## BaAg2Al3 (C2/m)
r2SCAN results
plasma frequency: 3.93 eV
RMS Fermi velocity: 6.27 ×10⁵ m/s
resistivity–mean free path product (ρλ): 22.6 ×10⁻¹⁶ Ω m²
min. plasma freq.: 2.30 eV
largest principal value of ω_p: 5.34 eV
resistivity × MFP along the best axis: 13.0 ×10⁻¹⁶ Ω m²